Computed values

Compound; Symmetry; Functional; Remark; E_mix (ref. AgCuIn4 and AgCuAl4, both P4/mmm) [meV atom⁻¹]
Ag2Cu2Al5In3; Fmm2; LDA; doubtful: it includes the strain energy of another functional's geometry; 46.06